{"formula": "thortveitite-type In2Si2O7", "case": "Pb_In, 1 in 6", "xc": "PET-OMat-S (machine-learned potential)", "substitution energy [eV]": 2.04}
{"formula": "C15 Co2Zr", "case": "Y_Zr, 1 in 8", "xc": "HISS", "density of states within about 0.4 eV of the Fermi level [states/eV per atom]": 0.685}
{"formula": "Al2Ga3InAs6", "sg": "C2, No. 5", "xc": "r²SCAN+D3(BJ)", "theoretical widest gap near the Fermi level [eV]": 1.402, "theoretical gap between filled and empty levels [eV]": 1.402}
{"formula": "InNi3", "sg": "P63/mmc, No. 194", "case": "Pt_Ni, 1 in 18", "xc": "r2SCAN meta-GGA", "remark": "doubtful", "net spin moment of the cell [μB]": 4.713}
{"formula": "BaO2F", "sg": "R3m, No. 160", "case": "F_i (q = 0), 32-atom cell, from the pure elements", "xc": "MS-B86bl", "remark": "doubtful: it includes the strain energy of another functional's geometry", "formation energy [eV]": -1.38}
{"formula": "Zn3Pd8", "sg": "C2/m, No. 12", "xc": "DFT (PBEsol)", "volume [Å³ per atom]": 14.2}
{"formula": "CoTiGe", "sg": "P31m, No. 157", "xc": "DFT (PBEsol)", "density of states within about 0.4 eV of the Fermi level [states/eV per atom]": 0.781, "spin polarisation near the Fermi level [%]": 2.29, "largest spin moment on one atom [μB]": 0.120}
{"formula": "In6AgAuNi4", "sg": "P2/m, No. 10", "case": "V_Ni (q = 0) (site 2 of 4), 36-atom cell", "xc": "DFT (PBEsol)", "density of states within about 0.4 eV of the Fermi level [states/eV per atom]": 0.471}